HSE12 gives MgCdSSe (space group Pm) an effective mass of electrons of 0.20 m₀.
PBEsol gives Mg2Cd2Te3S (space group Cm) an effective mass of electrons of 0.14 m₀.
r²SCAN+rVV10 gives a sheet of SiBiTe3 (space group P-31m) (1 layer) an effective mass of electrons of 0.14 m₀.
LDA gives Cs2NiH4 (space group I4/mmm) an effective mass of electrons of 0.56 m₀.
r²SCAN gives CsRbAg6S4 (space group C2/m) an effective mass of electrons of 0.46 m₀.
vdW-DF-C09 predicts that CsRbSb2S4 (space group C2) has an effective mass of electrons of 0.65 m₀.
PBEsol gives Ca2C3 (space group Pnnm) an effective mass of electrons of 0.70 m₀.
rVV10 predicts that SnS2 (space group R-3m) has an effective mass of electrons of 0.42 m₀.
HSE06 gives Sr2TeH2 (space group C2/m) (remark: doubtful) an effective mass of electrons of 0.37 m₀.
SCAN predicts that Ba4SbTe2Br (space group I4/mmm) (remark: doubtful) has an effective mass of electrons of 0.38 m₀.
PBEsol gives Zn5SSe3Te (space group R3m) an effective mass of electrons of 0.09 m₀.
r²SCAN+SOC predicts that Ga2AlP2Sb (space group Imm2) has an effective mass of electrons of 0.21 m₀.
HSE06+D3(BJ) gives WMoS2Se2 (space group Pmc2_1) (remark: doubtful) an effective mass of electrons of 0.60 m₀.
PBEsol predicts that ordered Ba0.5Sr0.5S6 (space group C2) (remark: doubtful) has an effective mass of electrons of 1.57 m₀.
LAK predicts that MgScGaSe4 (space group P222) has an effective mass of electrons of 0.41 m₀.
r²SCAN gives MgZn5Se4Te2 (space group P31m) an effective mass of electrons of 0.15 m₀.
LDA predicts that Sn4CdHg3Se8 (space group R3m) has an effective mass of electrons of 0.40 m₀.
PBEsol gives Sr4Li4Cu3AgO8 (space group Pm) an effective mass of electrons of 1.18 m₀.
PBEsol gives SrScAgSSe2 (space group Cmcm) an effective mass of electrons of 0.69 m₀.
r²SCAN gives YScCuS2Te2O14 (space group P1) (remark: doubtful) an effective mass of electrons of 4.45 m₀.
r²SCAN predicts that a sheet of AsSeCl (space group C2/m) (2 layers) has an effective mass of electrons of 0.52 m₀.
r²SCAN predicts that Ag3Zn6GaB2O12 (space group I222) has an effective mass of electrons of 0.26 m₀.
PBEsol gives P2WO8 (space group P-3m1) an effective mass of electrons of 0.57 m₀.
TASK predicts that ZnAlAsSe (space group R3m) has an effective mass of electrons of 0.19 m₀.
r²SCAN gives Na4MgSiGeSe6 (space group P1) an effective mass of electrons of 0.78 m₀.
PBEsol predicts that RbKMn2Cl6 (space group Cmmm) (remark: doubtful) has an effective mass of electrons of 1.22 m₀.
PBEsol predicts that Al3AsSb2 (space group P6_3mc) (remark: doubtful: the gap is so narrow that the bands may be inverted) has an effective mass of electrons of 0.10 m₀.
SCAN+rVV10 gives HgZn2S2Se (space group P3m1) an effective mass of electrons of 0.10 m₀.
LDA predicts that BaAg2HfSe4 (space group I222) has an effective mass of electrons of 0.48 m₀.
rev-vdW-DF2 predicts that CsIBr2 (space group R-3m) has an effective mass of electrons of 0.73 m₀.
PBEsol predicts that Mg4NiO5 (space group C2/m) has an effective mass of electrons of 2.54 m₀.
r²SCAN predicts that Cd4HgS2Se3 (space group Cm) has an effective mass of electrons of 0.09 m₀.